Calculated properties

With PBEsol ΔSCF on HSE06 geometries, we obtain for an O atom (bonded to 2 Si at 1.64 Å with an angle of 129°; 2.5 Å from the defect's centre; 1.8 Å into the Si from the interface) at a regular Si-Si bond with added NH (charge 0; 1.2 Å into the Si from the interface) in a stack of SiO2 on Si(001) (model 3) (remark: atoms' shifts narrowly missed their lab check; one small model of the interface) a defect-induced shift in the O 1s binding energy of the same atom of 0.13 eV, an O 1s ΔBE, initial-state part (with defect minus without, same atom) of 0.13 eV and a final-state (screening) contribution to the O 1s binding energy shift relative to the same atom in the defect-free structure of 0.00 eV. Calculations on an O atom (bonded to 3 Ga at 1.83 to 1.98 Å) in non-crystalline Ga2O3 (defect-free, quenched sample 6) with r2SCAN (remark: such values missed their lab check; a learned potential made the glass) yield a ¹⁷O quadrupolar coupling constant C_Q of 5.81 MHz and an EFG asymmetry parameter η of 0.34. Calculations on Ga impurity in titanium diboride [No. 191] (rich limits set by the pure elements or spontaneous vacancies, ignoring other compounds) with RPBE on r2SCAN geometries (remark: the same calculation in r2SCAN missed its lab check; may not be converged with the cell's size; this route is in doubt) yield an activation energy for Ti-vacancy-mediated diffusion at equilibrium under Ti-rich conditions, referenced to the most stable site of 12.36 eV and an activation energy for Ti-vacancy-mediated diffusion at equilibrium under B-rich conditions, referenced to the most stable site of 6.56 eV. Calculations on the reaction Cu(iPr-amd)* + H* → Cu* + HiPr-amd* on Al/Cu-terminated θ-CuAl2(101) (HiPr-amd: N,N'-diisopropylacetamidine, iPr-amd: N,N'-diisopropylacetamidinate) with harmonic transition-state theory on r2SCAN+rVV10//rev-vdW-DF2 (remark: the same calculation in rev-vdW-DF2 missed its lab check on barriers) yield a 200 °C forward rate constant per site at unit coverages, log10(k/s⁻¹) of -3.4, a 300 °C forward rate constant per site at unit coverages, log10(k/s⁻¹) of -0.4, a 400 °C forward rate constant per site at unit coverages, log10(k/s⁻¹) of 1.7 and a log10 of the reverse rate constant in s⁻¹ at 300 °C, per site at unit coverages of 4.5. Calculations on polar o-ZrO2 co-doped with cation-site Y (6.25%) and anion-site H (3.12%) (stress-free, one quasi-random Zr30Y2O62H2 cell, uniform polarization reversal through the tetragonal structure) with PBEsol (remark: the same calculation in r2SCAN+rVV10 missed its lab check; real films switch at far lower fields) yield an Ec,int from the path's maximum slope, forward direction of 8.5 MV/cm and an intrinsic Ec from the steepest slope of the path (backward) of 7.5 MV/cm. With r2SCAN, we obtain for a Ca_i center in rutile tin(IV) oxide [No. 136] (in the lowest form on its migration path) (remark: not checked against measurements) a ΔV_rel (q = +2, EF = EV) of 16.2 Å3 and a relaxation volume (charge state +2, electron reservoir at the CBM) of 33.4 Å3. Calculations on an ordered alloy with Pb substituting for 1 of 16 Mo atoms in molybdenum [No. 229] (neutral Mo15Pb cell of symmetry Pm-3m, in tension along [100], other stresses relaxed) with r2SCAN yield a volume change at 1% tensile strain of 0.4 %, a volume change at 2.5% tensile strain of 1.0 %, a volume change at 5% tensile strain of 2.0 %, a volume change at 7.5% tensile strain of 2.9 %, a volume change at 10% tensile strain of 3.6 % and a volume change at 12.5% tensile strain of 4.1 %. With r2SCAN molecular dynamics, we obtain for one impact of a neutral 50 eV Kr atom on Si0.5Ge0.5(100)-(2×1), with one Cl on each dimer atom (incident along the normal, on a line that passes 0.53 Å from Cl 2.0 Å above the top and 1.22 Å from Ge at the top, slab at 0 K, depths below the host's highest atom, negative above it) (remark: one trajectory, not a mean) a distance of the incident particle from the nearest target atom 35.6 fs into the simulation of 1.95 Å, a distance of the incident particle from the nearest target atom 48.1 fs into the simulation of 2.35 Å, a distance of the incident particle from the nearest target atom 110 fs into the simulation of 2.39 Å, a distance of the incident particle from the nearest target atom 201.1 fs into the simulation of 2.95 Å, a distance of the incident particle from the nearest target atom 297.1 fs into the simulation of 3.22 Å and a distance of the incident particle from the nearest target atom 417.1 fs into the simulation of 4.11 Å. Calculations on an H on metal at an O vacancy holding two H (charge 0) in a-Ga-Zn-O (cation ratio Ga:Zn = 2:1) with LAK on r2SCAN geometries (remark: such values missed their lab check, which had only other elements; a learned potential made the glass) yield an absolute ²H quadrupole coupling constant C_Q, averaged over 16 sites of 0.082 MHz, a ²H nuclear quadrupole coupling constant C_Q (absolute value, minimum over 16 sites) of 0.055 MHz, a maximum magnitude of the ²H quadrupolar coupling constant C_Q over 16 sites of 0.100 MHz, a 1σ width of the distribution of ²H quadrupolar coupling (C_Q) magnitudes over 16 sites of 0.012 MHz, a mean ²H abs(C_Q), 5 sites bonded to 1 Ga of 0.080 MHz and a mean ²H abs(C_Q), 3 sites bonded to 2 Ga of 0.097 MHz. Calculations on gaseous InH2(NMe2) (name: (dimethylamido)dihydridoindium) with binary-encounter-Bethe (BEB) theory on G0W0 levels//ωB97X-D3(BJ) (remark: not checked against measurements) yield an energy of the electron-impact ionisation cross-section maximum of 74 eV. Calculations on the band of the rock of CH3 bonded to N (the 3rd highest in wavenumber of 4 such; one mode per cell) at the reacting site before the step O-H* + O-SiMe2(NMe2)* → (O)2SiMe2* + HNMe2 (earlier: SiMe2(NMe2)2 binds at O-H and loses NMe2 as HNMe2) on amorphous InGaZnO4 with 6.9 OH per nm² (1.2 nm² cell) with PBEsol (remark: not checked against measurements; one small patch, and a learned potential made the glass; rough, from few k-points) yield an IR intensity per cell summed over both in-plane directions of 4.1 km/mol. With HSE06 ΔSCF on r2SCAN+rVV10 geometries, we obtain for a Hf atom (in C8H19HfN2O2; bonded to 2 N and 2 O, and to 2 O of the surface) of the adsorbed product of the step O-Hf(NEtMe)3* + AcOH → O-Hf(NEtMe)2(OAc)* + HNEtMe (earlier: Hf(NEtMe)4 binds at O-H and loses NEtMe as HNEtMe) on α-cristobalite SiO2(101) with 4.9 single silanols per nm² (coverage 0.61 per nm²) (remark: its lab check passed, but had no case like this; its calibration, in a metal, may not carry over; the product may have lower forms; less sure for a transition metal in a compound) a Hf 4f7/2 binding energy (referenced to the vacuum level of the adsorbate-free surface, calibrated to one measured line) of 21.14 eV. With PBEsol ΔSCF on r2SCAN+rVV10 geometries, we obtain for an O atom (bonded to C) of intact adsorbed CO2 on aminated (001)-oriented monoclinic HfO2 with surface densities of 3.8 nm⁻² for bridging NH2 and 3.8 nm⁻² for bridging OH (coverage 0.95 per nm²) (remark: its lab check passed, but had no case like this; the surface is metastable, as it has a lower form; at best metastable, as a reacted form is lower) an O 1s binding energy (referenced to the vacuum level of the adsorbate-free surface, calibrated to one measured line) of 535.70 eV and an O 1s binding energy shift relative to the substrate peak of 0.89 eV. With HSE06 on r2SCAN geometries, we obtain for an O atom (bonded to 2 In and 1 Ga at 1.84 to 2.06 Å) in amorphous In-Ga oxide (In:Ga = 2:1) (defect-free, quenched sample 6) (remark: such values missed their lab check; a learned potential made the glass) a ¹⁷O quadrupolar coupling constant C_Q of 5.18 MHz. With LAK ΔSCF on r2SCAN geometries, we obtain for a Zn atom (neighbours O at 1.91, 1.94 and 1.96 Å; H at 1.67 Å; nearest metal Zn at 2.76 Å; 1.67 Å from the defect) at interstitial H (charge -1; as H on metal; nearest metals Zn at 1.7 Å, Zn at 1.7 Å, Zn at 1.9 Å, Zn at 3.1 Å and Zn at 3.2 Å) in a-In-Zn-O (cation ratio In:Zn = 1:5) (remark: not checked against measurements; a learned potential made the glass; usually not the lowest form at this charge; without the cell's charged background, about 0.2 eV higher per unit of positive charge) an EB(Zn 2p) − ⟨EB(Zn 2p, defect-free film)⟩ of 0.42 eV. Calculations on v_As–B_Ga in cubic gallium monoarsenide (charge 0, spin 1/2, about Cs symmetry, nucleus: As with 4 Ga at 2.45 to 2.46 Å, 5.87 Å from the atom with the most spin, mean of 2 alike) with PBEsol on HSE06 geometries (remark: this charge is never the stable one; the isotropic part lacks core polarization; in a test radical the isotropic part was over 25% off the all-electron value) yield a ⁷⁵As isotropic hyperfine coupling constant a_iso of 98.9 MHz and an axial hyperfine interaction parameter b for ⁷⁵As (where A∥ = a + 2b) of 5.57 MHz. Calculations on a W atom (bonded to 4 N, and to 2 Si of the surface) of intact adsorbed W(NtBu)2(NMe2)2 on bare C54-phase TiSi2(001) (coverage 0.64 per nm²) with r2SCAN on r2SCAN+rVV10 geometries (remark: the thin slab distorts; the surface is metastable, as it has a lower form; partly dissociated, with a bond stretched by over 18%; a bond of the surface opens) yield a net Bader charge of the tungsten atom in the ground state of 1.78 e, a net Bader charge of the core-ionized tungsten atom, core-hole charge included of 1.33 e and a Bader electron gain ΔN of the adsorbate in response to core ionization (overestimates the transferred charge) of 1.13. With DD-PBE0 on HSE06 geometries, we obtain for Ca on Ga's site next to Fe on Ga's site in wurtzite GaN [P63mc] (charge +1, spin 5/2, about Cs symmetry, nucleus: Ga with 4 N at 1.91 to 1.96 Å, 3.23 Å from the atom with the most spin, mean of 2 alike) (remark: the ground state is unsure; the isotropic part lacks core polarization) a ⁶⁹Ga isotropic hyperfine coupling of 12.1 MHz and a Ga-69 dipolar hyperfine constant A_dip (A∥ = A_iso + 2A_dip) of 1.84 MHz. Calculations on v_C–Mg_Si in 4H-carborundum [No. 186] (in its lowest form at each charge) with DD-r2SCAN (remark: not checked against measurements) yield a trap level Et − Ev (0/-1) of 2.33 eV, a pressure coefficient of the (0/-1) charge transition level with respect to the valence band edge of 1 meV/GPa and a linear pressure coefficient of E_CBM − ε(0/-1) of 2 meV/GPa. Calculations on the aqueous Sn(OH)-OSnOH + OH⁻ reaction (Sn–O cleavage, SnO cluster model) (3 further explicit waters, etchant at 1 mol/L, hydrolysis) with PBE0-D3(BJ)/SMD//B3LYP-D4 (remark: this method missed its lab check; rough, as its top isn't a saddle; the metal has fewer neighbors than in many solids, so may react far more easily than its film; the metal may hold too few waters; ωB97M-V's barriers on metals are below measured ones; forms with a further bridge, which can be much lower, were left out) yield a Gibbs energy of activation at 25 °C taken as the largest increase from the reactants or any preceding minimum of 29.6 kJ/mol and a log10 of the Eyring rate constant per bond (s⁻¹) at 25 °C and 1 M etchant of 7.6. Calculations on a Si atom (bonded to 3 H and Si, and to N of the surface) of intact adsorbed Si2H6 on uncovered, distorted (100) face of TaN in its cubic phase (coverage 0.65 per nm²) with r2SCAN+rVV10 (remark: the thin slab distorts; the surface is metastable, as it has a lower form; at best metastable, as a reacted form is lower) yield a shortest Si–H bond of 1.56 Å, a length of the longest silicon–hydrogen bond of 1.71 Å, a Si-Si bond distance of 2.35 Å, an interatomic distance of the Si-N bond (adsorbate to substrate) of 1.75 Å and a perpendicular height above the outermost heavy atom of the adsorbate-free substrate of 1.2 Å. With binary-encounter-Bethe (BEB) theory on G0W0 levels//ωB97X-D3(BJ), we obtain for gaseous SnF4(CO) (name: carbonyltetrafluorotin) (remark: not checked against measurements) a total electron-impact ionization cross section at 15 eV of 0.00261 Å², a total electron-impact ionization cross section at 20 eV of 1.37 Å², a total electron-impact ionization cross section at 30 eV of 4.62 Å², a total electron-impact ionization cross section at 50 eV of 8.10 Å², a total electron-impact ionization cross section at 70 eV of 9.55 Å² and a total electron-impact ionization cross section at 100 eV of 10.2 Å². Calculations on a bilayer of GaSe-type Ga2SSe (Se-Ga-Ga-S from the bottom) on GaS in AbbA BaaB stacking (sites lettered from the bottom, anions in capitals, strained to a common lattice) with rev-vdW-DF2 (remark: not checked against measurements) yield an out-of-plane potential difference (top minus bottom, in vacuum) of -236.5 mV, an interlayer shear mode of rigid layers of 14.0 cm-1 and a layer-breathing phonon frequency with the layers treated as rigid of 28.8 cm-1. Calculations on an I atom (bonded to Ti of the surface) of reacted SiH2I2 (split into H2ISi (on O) and I (on Ti)) on hydroxylated anatase TiO2(001) surface (4.7 terminal OH/nm²) (coverage 0.78 per nm²) with r2SCAN+rVV10 (remark: the real surface's full reconstruction is left out; other products may be lower) yield an interatomic distance of the I-Ti bond (adsorbate to substrate) of 2.70 Å and a perpendicular height above the outermost heavy atom of the adsorbate-free substrate of 1.2 Å. With PBEsol, we obtain for the (5 3 -1)-oriented surface of iridium [No. 225] (unreconstructed, vicinal to (110)) (remark: not checked against measurements) a γ_surf of 3.4 J/m^2. With HSE06-D3(BJ)//r2SCAN+rVV10 with a CCSD(T) cluster correction, we obtain for the etch step (*N)2(*NH)Si(OH) + HF(g) + H2O(g) → (*N)2SiF(OH)···*NH2 + H2O(g) (HF adding across the Si-N back bond (to *NH), with H2O as the proton's relay) on NH2/NH-terminated β-Si3N4(0001) (6.0 NH2/nm², 6.0 NH/nm²) (1.50 nm² cell) (remark: r2SCAN+rVV10 missed its lab check on barriers; a proton is already shared or passed in the adsorbed state) an E_act (measured from the beginning of the reaction pathway) of 1.48 eV. With ωB97X-D3(BJ), we obtain for the gas-phase abstraction Rh(Me-amd)(CO)2 + NH2 → Rh(CH3NC(CH3)NCH2)(CO)2 + NH3 (Me-amd: N,N'-dimethylacetamidinate) a reacting C-H bond length in reactant 1 of 1.10 Å, a MBO(C–H) for the reacting bond in the first reactant of 0.96, a Hirshfeld partial charge on the Rh atom of the first reactant of 0.22 e and a Hirshfeld atomic charge of the carbon at the reaction centre in the first reactant of -0.07 e. With HSE06-D3(BJ)//r2SCAN+rVV10, we obtain for the etch step H2O2(g) → H2O (near the surface, with no covalent bond to it) + O (on the site's neighbour Si and a further Si), with the surface's Si-Si and As-Si parted (the first reaction of H2O2 near the Si-Si back bond of (*Si)2(*SiH)SiH; doped with As; As in place of a subsurface Si, two bonds from the site) on H-Si(100) surface (2×1, 1 H on each dimer atom) (1.18 nm² cell) (remark: r2SCAN+rVV10 missed its lab check on barriers; a state is metallic, and so sensitive to the k-mesh; another bond may react more easily; for very heavy doping, and the dopant's effect is uncertain by about 0.1 eV; its electronic state is in doubt) a ΔE‡ relative to the adsorbed reactants of 0.46 eV, a transition-state energy relative to the separated reactants of 0.17 eV, a reverse barrier of 4.11 eV and an effective activation energy Ea,eff (greatest rise from any state to any later state) of 0.46 eV. Calculations on the reaction Rh(cod)(Cp)* → Rh(cyclo[CCHCHCHCH])(cod)* + H* on Rh(211) precovered with 7.3 CO per nm² (1.78 nm² cell, cod: 1,5-cyclooctadiene) with harmonic transition-state theory on RPBE//rev-vdW-DF2 (remark: an adsorbate's ring lies on the surface, and has nearly left its metal; may be too fast, as any rise to the separated fragments isn't counted; the reactant is unbound in this method, so this means little) yield a log10 of the forward rate constant in s⁻¹ at 200 °C of -5.4, a log10 of the forward rate constant in s⁻¹ at 300 °C of -2.2 and a log10 of the forward rate constant in s⁻¹ at 400 °C of 0.0. Calculations on interstitial hydrogen near the interface between HfO2 and Ge(001) (5.3 Å into the Ge from interface 2, the lower (001) face of Ge against HfO2, bonded to 2 Ge at charge +1, bonded to 1 Ge at charge -1) with TASK (remark: one site in one model; its depth differs with its charge; the same calculation in HSE06 missed its lab check) yield a thermodynamic transition level ε(+1/-1) relative to the Ge valence band maximum of 0.56 eV. With r2SCAN, we obtain for an O atom (bonded to 1 Ga and 3 Zn; 3.88 Å from the defect) at two interstitial H from a split H2 (charge 0; as one H on metal and a hydroxyl; the metals nearest to either H are Zn at 1.7 Å, Zn at 1.8 Å, Zn at 2.2 Å, In at 2.6 Å and In at 2.8 Å) in amorphous In-Ga-Zn oxide (In:Ga:Zn = 2:1:3) (remark: not checked against measurements; a learned potential made the glass; with the core hole its sign may differ) an initial-state contribution to the O 1s binding energy shift from the average over O atoms in the defect-free film of -0.29 eV and an O 1s binding energy shift in the initial-state approximation, relative to the same atom without the defect of -0.02 eV. Calculations on the etch step (*Ge)GeCl3 → *GeCl + GeCl2(g) (GeCl2 leaving) on H/Ge(111) at a coverage of one H on every top-layer Ge atom (1.25 nm² cell) with r2SCAN+rVV10 yield a change in supercell dipole along the outward surface normal, from the pre-reaction surface to the post-reaction surface free of gaseous products of 0.24 e Å.